First-principles data

1. monoclinic CsHSeO4 (cesium hydroselenate) (P21/c, No. 14): PBEsol ρ 3.756 g/cm^3, average distance from each atom to its closest neighbor 1.639 angstrom, unit cell dimension a 8.334 angstrom, cell parameter along the b axis 6.047 angstrom, c 11.31 angstrom, interaxial angle β in the conventional cell 120.8 deg
2. Pb2Zr2Se5S (Pm): rev-vdW-DF2 ρ 6.329 g/cm^3, average distance from each atom to its closest neighbor 2.702 angstrom, unit cell dimension a 6.660 angstrom, cell parameter along the b axis 3.848 angstrom, c 10.71 angstrom, interaxial angle β in the conventional cell 101.9 deg
3. orthorhombic ordered Hf2.5Zr0.5CN2 (Cmmm, No. 65): PBE ρ 12.22 g/cm^3, average distance from each atom to its closest neighbor 2.275 angstrom, unit cell dimension a 4.578 angstrom, cell parameter along the b axis 13.79 angstrom, c 4.577 angstrom, mean interatomic distance between zirconium and its 6 nearest neighbouring atoms 2.310 angstrom
4. tetragonal AlBN2 (P-4m2, No. 115): PBE ρ 3.336 g/cm^3, average distance from each atom to its closest neighbor 1.702 angstrom, mean interatomic distance between boron and its 4 nearest neighbouring atoms 1.653 angstrom, mean interatomic distance between aluminum and its 4 nearest neighbouring atoms 1.850 angstrom